Relaxed structures from a DFT study of the reaction O-H* + Ga(iPr)3 → O-Ga(iPr)2* + C3H8 (first ligand exchange) on hydroxylated β-Ga2O3(010), with 5.8 terminal OH and 5.8 bridging OH per nm²

They can include metastable forms and reference structures, such as a clean host or a free molecule. Learned potentials proposed many of the starting structures, and made any amorphous part.

A slab (C6Ga49H45O88), relaxed in r2SCAN+rVV10 with the first 64 atoms held:
188
Lattice="11.595 0 0 -2.9132 11.8541 0 0 0 30" pbc="T T F"
H 0.086 2.013 6
H 5.876 2.017 6.003
H 3.481 5.823 6.08
H 9.279 5.826 6.08
H 0.776 6.104 6.14
H 6.575 6.106 6.142
H 3.143 9.469 6.338
H 8.938 9.467 6.337
O 2.661 6.245 6.366
O 8.458 6.245 6.366
O -0.102 5.953 6.536
O 5.697 5.956 6.538
O 8.56 10.249 6.75
O 2.764 10.25 6.752
O -0.211 1.915 6.909
O 5.583 1.913 6.912
H -0.789 7.461 7.334
H 5.008 7.463 7.335
H 4.661 0.448 7.402
H 10.461 0.448 7.402
H -1.98 11.414 7.382
H 3.818 11.414 7.382
H 4.384 3.201 7.571
H 10.173 3.206 7.567
Ga 0.117 4.928 8.009
Ga 5.914 4.929 8.009
Ga 2.827 6.977 7.999
Ga 8.624 6.977 8
O 1.466 0.061 8.066
O 7.262 0.062 8.067
O -1.32 7.886 8.054
O 4.476 7.888 8.054
O 1.3 11.826 8.138
O 7.098 11.827 8.137
O 1.547 3.789 8.156
O 7.344 3.789 8.156
O 4.306 3.982 8.152
O 10.102 3.982 8.155
O 1.374 8.075 8.206
O 7.172 8.075 8.206
Ga 1.709 9.922 8.244
Ga 7.506 9.922 8.244
Ga 1.116 1.959 8.26
Ga 6.912 1.959 8.261
Ga 2.921 4.041 9.534
Ga 8.717 4.042 9.535
Ga 4.236 1.048 9.644
Ga 10.034 1.049 9.644
O 2.686 2.036 9.598
O 8.483 2.036 9.598
O 0.06 5.902 9.586
O 5.857 5.903 9.587
O 2.857 5.961 9.554
O 8.654 5.961 9.554
Ga -0.03 7.827 9.558
Ga 5.768 7.827 9.558
O 0.17 9.834 9.603
O 5.967 9.835 9.604
Ga -1.381 10.825 9.586
Ga 4.416 10.825 9.586
O 2.834 9.941 9.747
O 8.632 9.941 9.747
O 0.026 1.931 9.768
O 5.823 1.93 9.769
O 4.152 3.976 11.047
O 9.943 3.969 11.046
O -1.295 7.895 11.037
O 4.502 7.881 11.04
O 1.54 3.838 11.135
O 7.335 3.844 11.136
Ga -0.04 4.824 11.053
Ga 5.762 4.842 11.073
Ga 2.896 6.999 11.074
Ga 8.693 7.016 11.054
O 1.333 8.02 11.141
O 7.125 8.023 11.137
O 4.275 0.045 11.189
O 10.077 0.053 11.193
Ga 1.332 1.862 11.225
Ga 7.124 1.868 11.226
Ga 1.555 9.994 11.217
Ga 7.345 9.999 11.215
O -1.402 11.808 11.163
O 4.395 11.815 11.157
O 0.051 5.909 12.535
Ga 2.993 4.027 12.565
Ga 8.775 4.041 12.568
O 2.816 5.949 12.587
O 5.843 5.907 12.574
O 8.611 5.965 12.559
Ga -0.125 7.823 12.557
Ga 5.664 7.828 12.566
O 5.885 9.816 12.649
Ga 4.36 1.05 12.741
Ga 10.151 1.064 12.744
O 2.782 2.043 12.661
O 8.574 2.054 12.665
O 0.09 9.8 12.665
Ga -1.479 10.816 12.725
Ga 4.317 10.83 12.722
O 0.182 1.907 12.758
O 5.974 1.909 12.755
O 8.503 9.942 12.754
O 2.706 9.954 12.756
O 4.298 4 14.005
O 10.087 4.015 13.984
Ga 0.097 4.871 14.03
O -1.41 7.841 14.03
O 4.372 7.86 14.016
Ga 5.886 4.889 14.091
Ga 2.807 6.943 14.13
Ga 8.578 6.989 14.072
O 7.022 7.96 14.14
O 1.652 3.895 14.153
O 7.438 3.907 14.166
O 1.258 7.941 14.153
Ga 1.444 9.946 14.248
Ga 7.231 9.966 14.237
O 4.256 0.019 14.268
O 10.08 0.041 14.278
Ga 1.416 1.886 14.274
Ga 7.227 1.915 14.275
O -1.438 11.809 14.296
O 4.375 11.84 14.278
Ga 3.214 3.99 15.521
Ga -0.259 7.776 15.509
Ga 5.481 7.854 15.531
O 2.786 2.159 15.64
Ga 9.065 4.024 15.557
O 0.135 5.913 15.553
O 8.582 5.921 15.592
O 5.879 5.961 15.607
O 0.033 9.624 15.628
O 5.835 9.695 15.593
O 0.018 2.02 15.665
O 5.836 1.959 15.664
O 8.613 2.199 15.657
O 2.866 5.886 15.67
O 8.537 9.839 15.749
Ga 4.218 1.025 15.828
Ga 10.023 1.041 15.845
O 2.737 9.9 15.758
Ga -1.406 10.751 15.824
Ga 4.393 10.808 15.819
H -0.408 5.302 16.193
H 5.78 2.736 16.251
H -0.003 2.798 16.252
H 5.425 5.468 16.333
H 9.093 6.412 16.273
H 3.394 6.396 16.356
H 2.204 10.325 16.475
H 8.007 10.262 16.467
O 4.538 4.041 16.867
O 10.33 4.312 16.887
O 4.422 7.522 17.023
O -1.289 7.361 17.099
O 1.506 11.834 17.286
O 7.349 11.836 17.288
H 4.006 8.296 17.413
O 4.581 11.545 17.448
H 1.48 4.432 17.522
H 7.333 4.687 17.519
H -1.695 8.115 17.543
O -1.252 11.478 17.462
H 0.836 0.043 17.74
H 6.689 0.138 17.735
H 0.627 11.683 17.68
H 6.476 11.683 17.693
H 4.217 4.052 17.773
H 1.459 7.006 17.781
H 7.606 7.232 17.872
Ga -1.307 5.538 18.325
C 1.33 4.359 18.607
C 7.573 4.526 18.577
H 8.03 3.538 18.672
H 0.844 3.401 18.802
C 1.278 6.86 18.851
C 7.783 7.009 18.929
H 2.321 4.334 19.079
H 6.612 4.503 19.103
C 0.521 5.557 19.105
C 8.464 5.651 19.107
H 0.742 7.738 19.218
H 2.262 6.842 19.336
H 6.802 7.028 19.416
H 8.369 7.83 19.353
H 0.384 5.447 20.187
H 8.613 5.487 20.182
